DFT results

Task: estimate the r²SCAN result for the Ba2 Bi1 Co1 O6(101) surface (I4/mmm) (terminated by a half-occupied layer of Co over O).
Answer: moment within spheres of topmost atoms (Co) 2.55 μB